Simulation summary

compound	symmetry	system	method	remark	result	observed
Sc-Ru-In compound Sc4Ru3In	P4/mmm, no. 123	neutral V_Sc, supercell of 32 atoms	r²SCAN	-	mean outward relaxation of the nearest neighbours around the defect -0.130 Å; greatest distance moved by any host atom 0.917 Å	-
Ca-Mg-In compound Ca4MgIn3	R-3m, no. 166	-	vdW-DF-cx	-	mean density of states in a window of roughly ±0.4 eV centred on EF 0.505 states/eV per atom	-
ScIn3S6 (scandium indium sulfide)	R3, no. 146	Ti_In (site 1 of 3), site fraction 1/12	LDA	doubtful: the moment doesn't fit the electron count, so bands are partly filled on this k-mesh	total spin moment ms of the cell 0.747 μ_B; maximum site-projected spin moment 0.602 μ_B	-
Fe-Co compound Fe2Co	P-3m1, no. 164	(10-10)-oriented surface, film 10.3 angstroms in thickness	HSE06	-	mean density of states in a window of roughly ±0.2 eV centred on EF 0.247 states/eV per atom; near-EF spin polarization -6.88 %; maximum site-projected spin moment 3.264 μ_B	-
La-Pd-Cu compound La2Pd2Cu	C2/m, no. 12	Ag_Cu, site fraction 1/6	r²SCAN	-	mean density of states in a window of roughly ±0.4 eV centred on EF 0.712 states/eV per atom	-
silver thiogallate	Fdd2, no. 43	-	HSE06	-	computed bandgap 2.3 eV	AgGaS2 (chalcopyrite, I-42d): band gap 2.75 eV
SrLaCu2Sb2 (strontium lanthanum copper antimonide)	P-3m1, no. 164	-	r2SCAN+SOC	-	mean density of states in a window of roughly ±0.4 eV centred on EF 0.351 states/eV per atom	-
NdIr2Ge2	P4/nmm	-	PET-OMat-S (machine-learned potential)	-	formation enthalpy -0.8 eV per atom	-
CuAgSn2Zn2Mn2Se8	C2, no. 5	-	OFR2	-	total magnetic moment per atom 0.5 μB per atom	-
Ca2MgPt4Ge3 (calcium magnesium platinum germanide)	C222, no. 21	neutral V_Ca, relative to the pure elements, supercell of 30 atoms	MACE-MPA-0 (machine-learned potential)	doubtful	ΔEf 3.0 eV	-
VSe	Pnma	-	SCAN	-	reflectance at 589 nm 46.95 %; n(589 nm) 3.386; k at 589 nm 2.509; n(193 nm) 1.748; k at 193 nm 2.282	-
β-TiCu4	-	(100)-oriented surface, film 4.5 angstroms in thickness	HISS	-	mean density of states in a window of roughly ±0.4 eV centred on EF 0.387 states/eV per atom	-